First-principles data

When the (0 1 0) surface plane of MoNiO$_4$ in Cmcm (terminated by 2 O over Mo, from the bulk band edges) is calculated with HSE, the ionization potential is 9.92 eV.
When the (001) surface of K2SnCl4·H2O in Pnma (ending in half a plane of Cl over H (out of HO), Sn, O (out of HO), H, half a plane of Cl, 2 K, 2 Cl, 2 Cl, 2 K, 2 Cl, H, HO, Sn, Sn, HO, H, 2 Cl and 2 K, from the bulk band edges) is calculated with HSE, the ionization potential is 6.59 eV.
We ran r²SCAN on the (1 1 0) surface plane of half-Heusler SnCoTa (terminated by SnCoTa over SnCoTa, from the bulk band edges) and found that its ionization potential is 4.91 eV.
We ran r2SCAN+rVV10 on the (1 0 1) surface plane of NaRbS in P4/nmm (terminated by Rb over Na, from the bulk band edges) and found that its ionization potential is 3.15 eV.
When the (0 1 0) surface plane of AgRb$_2$AsS$_4$ in P$\bar{1}$ (terminated by Rb over S, from the bulk band edges) is calculated with r2SCAN+rVV10, the ionization potential is 4.14 eV.
We ran HSE on the (01$\bar{1}$2) surface plane of NaN$_3$ in R$\bar{3}$m (terminated by N over NaN, from the bulk band edges) and found that its ionization potential is 6.00 eV.
When the (10-11) surface of 4H-SrMnO3 in P63/mmc (ending in O (out of SrO3) over Sr, from the bulk band edges) is calculated with r2SCAN+U, the ionization potential is 5.40 eV.
We ran HSE on the (010) surface of Rb3VO(CO3)(O2)2 in Cm (ending in Rb over O, from the bulk band edges) and found that its ionization potential is 5.05 eV.
When the (0 0 1) surface plane of Zn$_4$CdSe$_5$ in I$\bar{4}$m2 (terminated by a half-occupied layer of Zn over Se, Zn, Se and Cd, from the bulk band edges) is calculated with r²SCAN, the ionization potential is 5.68 eV.
When the (1 1 1) surface plane of B20 OsSi (terminated by a half-occupied layer of Os over 3 Si, from the bulk band edges) is calculated with r²SCAN, the ionization potential is 4.83 eV.
When the (100) surface of Ca2V3O8 in C2/m (ending in Ca over 4 O, from the bulk band edges) is calculated with r2SCAN+U, the ionization potential is 2.44 eV.
We ran HSE on the (1 1 0) surface plane of AlCo$_2$Ta$_2$Sb in I$\bar{4}$2d (terminated by AlCo2Ta2Sb over AlCo2Ta2Sb, from the bulk band edges) and found that its ionization potential is 4.91 eV.
We ran r²SCAN on the (1 1 $\bar{1}$) surface plane of Ga$_2$Cu$_2$TeS$_3$ in C2 (terminated by Ga over 2 S, from the bulk band edges) and found that its ionization potential is 5.24 eV.
We ran r²SCAN on the (001) surface of NbN in I41md (ending in Nb over N, from the bulk band edges) and found that its ionization potential is 5.17 eV.
We ran HSE on the (001) surface of ZrMo2O8 in C2/m (ending in O over Mo, from the bulk band edges) and found that its ionization potential is 9.79 eV.
When the (1 1 0) surface plane of half-Heusler SnAuSc (terminated by SnAuSc over SnAuSc, from the bulk band edges) is calculated with r²SCAN, the ionization potential is 4.31 eV.